First-principles data

## Zr$_{4}$Mg in C2/m
DFT (LDA) results
remark: doubtful: it includes the strain energy of another functional's geometry
ΔH$_{f}$: 0.08 eV per atom

## Si$_{13}$C in I-4m2
DFT-PBEsol results
ΔH$_{f}$: 0.12 eV per atom

## ScAu$_{2}$Zn in Fm-3m
DFT-r2SCAN results
ΔH$_{f}$: -0.66 eV per atom

## HfPd$_{2}$Al in P6$_{3}$/mmc
MS-B86bl results
remark: doubtful: it includes the strain energy of another functional's geometry
ΔH$_{f}$: -0.90 eV per atom

## ZrFeGa in P-62m
MACE-MPA-0 (machine-learned potential) results
ΔH$_{f}$: -0.37 eV per atom

## RbNaPb2Bi2 in P3m1
DFT-HSE06 results
ΔH$_{f}$: -0.25 eV per atom

## RhB$_{2}$ in Pmmn
DFT-r2SCAN results
ΔH$_{f}$: -0.11 eV per atom

## FeTi$_{2}$Ge$_{2}$ in P4/mbm
DFT-r2SCAN results
remark: doubtful
ΔH$_{f}$: -0.49 eV per atom

## CuCAsS in R3m
AM05 results
ΔH$_{f}$: 0.80 eV per atom

## carbon dioxide in Fm-3m
rVV10 results
ΔH$_{f}$: 2.10 eV per atom

## InGa$_{2}$AlAs$_{4}$ in P-42m
PET-MAD-S 1.6 (machine-learned potential) results
ΔH$_{f}$: -0.45 eV per atom

## CuHg$_{2}$ScSe$_{4}$ in Cm
DFT (LDA) results
remark: doubtful: it includes the strain energy of another functional's geometry
ΔH$_{f}$: -0.53 eV per atom

## Zr$_{4}$Co$_{7}$Ge$_{6}$ in Im-3m
DFT-r2SCAN results
remark: doubtful: it includes the strain energy of another functional's geometry
ΔH$_{f}$: -0.55 eV per atom

## GdSH in P-6m2
DFT-PBEsol results
ΔH$_{f}$: -1.64 eV per atom

## Sc$_{3}$GaAlSb$_{5}$ in Imm2
PET-MAD-S 1.6 (machine-learned potential) results
ΔH$_{f}$: -0.42 eV per atom

## Bi$_{2}$SbTe$_{4}$ in Imma
MS-PBEl results
remark: doubtful: it includes the strain energy of another functional's geometry
ΔH$_{f}$: -0.13 eV per atom

## scandium bismuthide in Pm-3m
DFT-PBEsol results
ΔH$_{f}$: -0.49 eV per atom

## cubic perovskite lanthanum gallate
DFT-r2SCAN results
ΔH$_{f}$: -2.97 eV per atom

## CaTeSe$_{2}$ in P4mm
PET-OMat-S (machine-learned potential) results
ΔH$_{f}$: -0.81 eV per atom

## KLiInAs in R3m
DFT (LDA) results
remark: doubtful: it includes the strain energy of another functional's geometry
ΔH$_{f}$: -0.44 eV per atom

## Co$_{3}$PtNi$_{2}$ in P3m1
DFT-r2SCAN results
ΔH$_{f}$: 0.03 eV per atom

## Hf$_{3}$V$_{3}$GeSi$_{2}$ in P-62m
PET-OMat-S (machine-learned potential) results
ΔH$_{f}$: -0.59 eV per atom

## Sc$_{5}$PBi$_{4}$ in Immm
DFT-r2SCAN results
ΔH$_{f}$: -0.97 eV per atom

## Co2In in P63/mmc
DFT-HSE06 results
remark: doubtful: the run may have ended in a false, metastable or unconverged electronic or spin state
ΔH$_{f}$: 0.04 eV per atom